Within GGA-PBEsol, Ca3Ag2Si [P4/mmm] (on the lattice of Ca3Ag2Ga) is found to have a c-axis resistivity–mean free path product of 25.44 10⁻¹⁶ Ω m². RhIn [P6₃/mmc, No. 194] (on the lattice of PdIn) was studied in GGA-PBEsol, where its c-axis resistivity–mean free path product equals 16.82 10⁻¹⁶ Ω m². Within GGA-PBEsol, Au₂PdSn [R3m, No. 160] is found to have a c-axis resistivity–mean free path product of 10.28 10⁻¹⁶ Ω m². Within r2SCAN meta-GGA, TiNi₃In₂ [P4/mmm, No. 123] is found to have a c-axis resistivity–mean free path product of 57.81 10⁻¹⁶ Ω m². Within r2SCAN meta-GGA, Ba₃Y [P6̄m2, No. 187] is found to have a c-axis resistivity–mean free path product of 91.32 10⁻¹⁶ Ω m². Within r2SCAN meta-GGA, TiNbAs [P4/nmm, No. 129] is found to have a c-axis resistivity–mean free path product of 18.89 10⁻¹⁶ Ω m². Hf2GaSi3 [R-3m] (on the lattice of Hf2GaAl3) was studied in GGA-PBEsol, where its c-axis resistivity–mean free path product equals 13.47 10⁻¹⁶ Ω m². ScSbSe [P4/nmm] was studied in GGA-PBEsol, where its c-axis resistivity–mean free path product equals 106.1 10⁻¹⁶ Ω m². VNb2C2 [R-3m] was studied in r2SCAN meta-GGA, where its c-axis resistivity–mean free path product equals 11.30 10⁻¹⁶ Ω m². ScHf₅ [P6̄2m, No. 189] was studied in r2SCAN meta-GGA, where its c-axis resistivity–mean free path product equals 18.83 10⁻¹⁶ Ω m². AgLaZnIn₂ [I4̄m2, No. 119] was studied in r2SCAN meta-GGA, where its c-axis resistivity–mean free path product equals 13.18 10⁻¹⁶ Ω m². Within r2SCAN meta-GGA, Hf₄RhZn [P4/mmm, No. 123] is found to have a c-axis resistivity–mean free path product of 25.14 10⁻¹⁶ Ω m². HfCu2Zn [P4/mmm] (on the lattice of HfIr2Zn) was studied in r2SCAN meta-GGA, where its c-axis resistivity–mean free path product equals 6.025 10⁻¹⁶ Ω m². Within r2SCAN meta-GGA, Ba4SbP [P4/mmm] (on the lattice of Ba4AsP) is found to have a c-axis resistivity–mean free path product of 41.24 10⁻¹⁶ Ω m². Within DFT-LDA, RhPt [P4/mmm, No. 123] is found to have a c-axis resistivity–mean free path product of 3.045 10⁻¹⁶ Ω m². Y₃RhZn₂ [P4/mmm, No. 123] was studied in GGA-PBEsol, where its c-axis resistivity–mean free path product equals 22.11 10⁻¹⁶ Ω m². La2PtCuC [P4/mmm] (on the lattice of La2CoCuC) was studied in r2SCAN meta-GGA, where its c-axis resistivity–mean free path product equals 8.290 10⁻¹⁶ Ω m². HfAgGa₂ [P4/mmm, No. 123] (on the lattice of NbAgGa2) was studied in GGA-PBEsol, where its c-axis resistivity–mean free path product equals 9.334 10⁻¹⁶ Ω m². Within r2SCAN meta-GGA, Ru₄RhAl [P6̄m2, No. 187] is found to have a c-axis resistivity–mean free path product of 18.80 10⁻¹⁶ Ω m². Within r2SCAN meta-GGA, NbS [P6₃/mmc, No. 194] (started as wurtzite) is found to have a c-axis resistivity–mean free path product of 5.455 10⁻¹⁶ Ω m² and an E − E(NiAs-type) of 472.2 meV/atom. Within r2SCAN meta-GGA, Sr2AuAl [R3m] is found to have a c-axis resistivity–mean free path product of 24.00 10⁻¹⁶ Ω m². Within GGA-PBEsol, YAu2Al2 [I4/mmm] is found to have a c-axis resistivity–mean free path product of 12.68 10⁻¹⁶ Ω m². Within r2SCAN meta-GGA, LaPdSi [P6₃/mmc, No. 194] is found to have a c-axis resistivity–mean free path product of 45.79 10⁻¹⁶ Ω m². Hf2TiN3 [I4/mmm] was studied in r2SCAN meta-GGA, where its c-axis resistivity–mean free path product equals 19.70 10⁻¹⁶ Ω m². Within r2SCAN meta-GGA, MgYNi₂Si₂ [P3̄m1, No. 164] is found to have a c-axis resistivity–mean free path product of 18.44 10⁻¹⁶ Ω m². Rh2CuInB [P4/mmm] was studied in r2SCAN meta-GGA, where its c-axis resistivity–mean free path product equals 10.39 10⁻¹⁶ Ω m². Within GGA-PBEsol, SrAlGaGe2 [I-4m2] is found to have a c-axis resistivity–mean free path product of 18.66 10⁻¹⁶ Ω m². Within r2SCAN meta-GGA, TaAl₄ [R3̄m, No. 166] is found to have a c-axis resistivity–mean free path product of 21.85 10⁻¹⁶ Ω m². La₂Ni₂AsP [P6̄m2, No. 187] was studied in r2SCAN meta-GGA, where its c-axis resistivity–mean free path product equals 61.54 10⁻¹⁶ Ω m². SrScPd₂Al [I4̄m2, No. 119] was studied in r2SCAN meta-GGA, where its c-axis resistivity–mean free path product equals 17.83 10⁻¹⁶ Ω m². AgTi [P6̄m2, No. 187] was studied in r2SCAN meta-GGA, where its c-axis resistivity–mean free path product equals 44.15 10⁻¹⁶ Ω m². Within r2SCAN meta-GGA, Ca₂P [I4₁/amd, No. 141] is found to have a c-axis resistivity–mean free path product of 33.20 10⁻¹⁶ Ω m².